Calculated properties

We ran DFT-PBEsol on a neutral silicon vacancy defect (10-fold site) in Ta5Si3 (space group Fmmm) (32-atom cell, Si-rich growth conditions) (remark: doubtful) and found that its formation energy is 4.5 eV.